rev-vdW-DF2 gives the reaction Hf(NH3)CpCl* → Hf(NH2)CpCl* + H* on Hf/N-terminated HfN(100) (remark: this method puts whole depositions too far uphill) a reaction energy relative to isolated adsorbed species, without coadsorbate interactions of -1.65 eV. HSE06 predicts that the Sc_Si-Be_Si associate in 4H-silicon carbide (P63mc, hexagonal) (4H polytype, charge -2, spin 1/2, on the hexagonal site of Si and the quasi-cubic site of Si, about Cs symmetry, nucleus: C with 2 Si at 1.83 Å, 1 Be at 1.88 Å and 1 Sc at 2.11 Å, with the most spin) has an A(¹³C) principal value (smallest in magnitude) of 15.5 MHz, a ¹³C hyperfine principal value A_2 (intermediate in magnitude) of 16.2 MHz, a ¹³C hyperfine principal value A_zz (largest in magnitude) of 186 MHz and a core spin-polarisation contribution to the ¹³C Fermi contact term of -64.8 MHz. r2SCAN+rVV10//rev-vdW-DF2 predicts that the elementary step Ti(HBr)NBr* → TiNBr* + HBr* on TiN(100) with mixed N/Ti termination (remark: the same calculation in rev-vdW-DF2 missed its lab check; freeing the products takes more than this barrier; a reactant or product has no intact minimum) has an intrinsic activation energy of the surface step, from the adsorbed reactant of 0.12 eV. r2SCAN+rVV10 gives one CH4 molecule on freestanding 1H-MoS2 monolayer with a one-ring vacancy cluster of three Mo and three S atomic columns (remark: r2SCAN+rVV10 missed its lab check on the few such cases measured; the empty sheet may be in a higher spin state; the well may be in a higher spin state; the molecule can also react with the sheet) a ΔE_ads in the physisorption well (negative when bound) of -0.410 eV. ωB97M-V/SMD//B3LYP-D4 predicts that the second intermediate in the aqueous cleavage of the Ge-O bond of GeF3-OSi(OH)3 (a cluster model of a silicate of Ge) by OH⁻ (3 further explicit waters, etchant at 1 mol/L, associative path; at this point: adduct) has a bond order (Wiberg) of the Ge–O linkage to the departing fragment of 0.70, an intrinsic atomic orbital (IAO) charge on the Ge center of 1.86 e and a net atomic charge of the leaving O from IAO population analysis of -0.99 e. rev-vdW-DF2 predicts that an ordered monolayer of the thiol C8H18S (R-SH → RS* + H*, R = octyl, H* on a surface anion) on pristine (110) face of RuO2 (3.4 molecules per nm², 2 per cell) (remark: r2SCAN+rVV10's magnetism here may be an artefact; without spin, though the layer may be magnetic) has a gauche defect count of the molecular tails of 0 per cell, an average number of molecule–surface bonds of 1 per molecule and a bond length ⟨r(S_mol–Ru_surf)⟩ of 2.32 angstrom. PBEsol (partly with r2SCAN force constants) + T-matrix and Boltzmann transport gives Au_Zn in wurtzite zinc oxide (charge +1, Au relaxed off the site, no free-carrier scattering, 1e20 defects/cm³) (remark: the same calculation in r2SCAN missed its lab check on dopants that give free carriers; the longest shear waves are probably too slow; sensitive to a small gap between the defect's levels) a mean phonon-defect scattering rate at 0.5 THz (mass perturbation only) of 0.056 ns⁻¹ and a mean phonon-defect scattering rate at 1 THz (mass perturbation only) of 1.2 ns⁻¹. r2SCAN+rVV10 predicts that the band of the symmetric As-H stretch of AsH2 bonded to Si (one mode per cell) at the reacting site after the step AsH3(g) → AsH2* + H* (at the two atoms of one dimer (bare Si and bare Si)) on clean Si0.75Ge0.25(001)-2×1 slab (2.4 nm² cell) (remark: the product may have lower forms) has a mean length of the bonds involved in the stretch of 1.525 angstrom and an interatomic force constant along the bond axis, from the Cartesian Hessian of 16.4 eV/Å². r2SCAN gives interstitial F at the coincidence interface of B20 CoSi(001) with Ru(0001) (one solute atom per 0.96 nm², matched at 5:15 surface cells, rotated by 11.6°, Ru strained by 2.5% and -1.4%) (remark: not checked against measurements; an idealized interface, with no sites tried inside the Ru; r2SCAN probably overstates its magnetism; may not be fully relaxed; the host has moments that may be an artifact; the interface was relaxed in a higher electronic state; the conductor would break within itself first) a free-surface segregation energy (interstitial, bulk CoSi reference, solute on the CoSi fracture face, negative = binding) of -6.50 eV. r2SCAN+rVV10 predicts that Sn-doped antipolar orthorhombic Pbca Hf0.5Zr0.5O2 with 6.25% of the cation sites occupied by Sn (clamped to the polar phase's (111) plane at 0% biaxial strain, in its own lowest orientation, one quasi-random Hf15Zr15Sn2O64 cell) has an effective coordination number of O of 3.5 and a d_mean(O), bond length of 2.141 angstrom. r2SCAN on r2SCAN+rVV10 geometries predicts that a surface W atom (bonded to 10 W, and to In of the adsorbate; level with the adsorbate-free surface's top heavy atom; one of 3 alike) beside reacted InCl3 (split into In (on W) and 3 × Cl (on W)) on clean W(110) (coverage 0.88 per nm²) (remark: other products may be lower) has a ground-state Bader charge of W of -0.07 e, a Bader atomic charge q(W) in the core-hole final state, hole charge counted of -0.68 e and a full span of initial-state W 4f7/2 XPS shifts within the set of like atoms (highest − lowest) of 0.16 eV. r2SCAN + T-matrix and Boltzmann transport predicts that Rh on Si's site in diamond cubic Si (Fd-3m) (neutral, 1 unpaired electron, 1e20 defects/cm³) (remark: this method missed its lab check; leaves out scattering by the defect's spin or reorientation; rough, as its electronic state depends on the k-points) has a lattice thermal conductivity κ_L at room temperature in the mass-only approximation for defect scattering of 83.3 W/m-K and a κ_lat at room temperature with the defect modeled as a pure force-constant perturbation of 60.6 W/m-K. HSE06 gives interstitial H near the HfO2/In-terminated InP(001) interface (6.2 Å into the InP from interface 2, the lower cation-terminated (001) face of InP against HfO2, bonded to 1 P at charge +1, bonded to 1 In at charge -1) (remark: one site in one model; its depth differs with its charge) a total spin magnetic moment (q = +1) of 0.00 Bohr magnetons, a H–P bond length, the shortest bond of the H atom, in charge state +1 of 1.418 angstrom and an IAO-based partial atomic charge on H at total charge +1 of -0.02 e. PBEsol on rescaled r2SCAN geometries predicts that Ar_i in Pt (platinum) (Fm-3m, cubic) (most stable site, Ar takes a site of Pt and pushes that atom out, Ar next to 13 Pt, host Pt displaced off the lattice sites, Ar taken from Ar gas) (remark: not checked against measurements; run without spin, though r2SCAN would give the crystal moments; the small cell strains the interstitial, raising its energy) has a dissolution energy neglecting zero-point vibrations of 11.16 eV and a solution energy E_sol with r²SCAN ZPE of 11.20 eV. PW6B95-D3(BJ)//ωB97X-D3(BJ) gives the gas-phase abstraction AlH(CH3)2 + CF3 → AlH(CH2)(CH3) + CHF3 (remark: the same calculation in ωB97M-V missed its lab check on activation energies) a ΔH‡(298 K) relative to separated reactants on the doublet surface of 25.9 kJ/mol. r2SCAN predicts that an O atom (bonded to 1 In, 1 Ga and 1 Zn; 3.04 Å from the defect) at an O vacancy holding one H (charge -1; as H on metal; the missing O was bonded to 2 In and 2 Zn; nearest metals Zn at 1.5 Å, In at 1.7 Å, Zn at 2.1 Å, In at 2.5 Å and In at 3.5 Å) in In-Ga-Zn oxide (amorphous, 2:1:3 metal atomic ratio) (remark: such values missed their lab check; a learned potential made the glass; it may ionize in a larger cell; metals trap two of the electrons, and in HSE06 such forms are almost never as stable as charge +1; the sign means little, as η is near 1) has a nuclear quadrupole coupling constant C_Q of ¹⁷O of 4.71 MHz and an electric field gradient asymmetry parameter of 0.92. LAK with a full core hole on r2SCAN geometries gives an O atom (neighbours Zn at 1.95 Å (which has 3 O), Zn at 1.97 Å (4 O), Zn at 2.02 Å (4 O), Zn at 2.02 Å (4 O); 2.99 Å from the defect) at an O vacancy (charge 0; the missing O was bonded to 2 Ga and 1 Zn; nearest metals Ga at 1.5 Å, Ga at 1.5 Å, Zn at 2.1 Å, Zn at 3.0 Å and Zn at 3.4 Å) in amorphous Ga-Zn mixed oxide with a molar Ga-to-Zn ratio of 1:5 (1 eV broadening, energy scale calibrated to ZnO's measured peak) (remark: such values missed their lab check; a learned potential made the glass) an O K-edge XANES onset energy at σ = 0.25 Mb of 531.76 eV, a center of gravity of the O K-edge absorption from 528 to 548 eV of 538.73 eV, an O K-edge XAS peak position (1st of 3 peaks) of 534.7 eV, an O K-edge XAS peak position (peak 2 of 3) of 537.1 eV and an energy of the 3rd of 3 peaks in the O K-edge XAS spectrum of 543.2 eV. HISS gives a Ga vacancy near the interface of HfO2 on GaN(0001) (4.2 Å into the GaN from interface 2, the N face, (000-1), of GaN against HfO2, at a site bonded to 4 N) (remark: one site in one model; the defect moves or rebonds away from this site; includes a wider rearrangement of the stack; the same calculation in HSE06 missed its lab check) a (+3/-1) charge transition level above the VBM of GaN of 1.65 eV. all-electron r2SCAN ΔSCF on r2SCAN+rVV10 geometries gives a W atom (bonded to O and 4 Cl) of gaseous tetrachlorooxotungsten (WOCl4) (isolated molecule) (remark: its lab check passed, but lacked some of these elements; less sure for a transition metal in a compound) a W 4f7/2 core-level shift with respect to W bound to 6 F atoms in gaseous WF6 of -2.93 eV. PBE0-D3(BJ)//ωB97X-D3(BJ) gives the gas-phase proton-transfer reaction WO2(CH3O)Cl + CH3OH → WO2(CH3O)2 + HCl (remark: the same calculation in ωB97M-V missed its lab check on activation energies) an enthalpy barrier at 298 K with respect to the free reactants on the singlet potential energy surface of 15.0 kJ/mol. r2SCAN gives interstitial H near the interface of Al2O3 on Si(001) (0.5 Å into the amorphous Al2O3 from interface 1, the upper (001) face of Si against Al2O3, bonded to 1 O at charge +1, bonded to 1 Al at charge -1, Fermi level at the VBM of Si, against H2 molecules) (remark: one site in one model; its depth differs with its charge; not checked against measurements) an E_form(q = +1) of -0.03 eV. r2SCAN+rVV10 predicts that the reaction Si2H6 → SiH3* + SiH3* (dissociative adsorption) on clean Cu(111) (0.88 nm² cell) (remark: the saddle may be that of another motion) has a q_B(reacting Cu, TS) of -0.17 e. RPBE//r2SCAN+rVV10 predicts that the reaction Al* + F* + C2H6(g) → Al(C2H5)* + HF(g) at a top Al atom (originally bonded to 3 N and 3 F) on AlN(0001) with F:Al(top) = 3:4 (1.33 nm² cell) (remark: not checked against measurements; the polar slab has an unscreened field) has a ligand uptake energy (negative = exothermic) of 2.21 eV. binary-encounter-Bethe (BEB) theory on G0W0 levels//ωB97X-D3(BJ) gives gaseous 1,4-C6H4F2 (name: 1,4-difluorobenzene) (remark: not checked against measurements) a total EI cross section (10 eV) of 0.0833 Å², a total EI cross section (12 eV) of 0.603 Å², a total EI cross section (15 eV) of 1.60 Å², a total EI cross section (20 eV) of 4.16 Å², a total EI cross section (30 eV) of 8.69 Å² and a total EI cross section (50 eV) of 13.0 Å².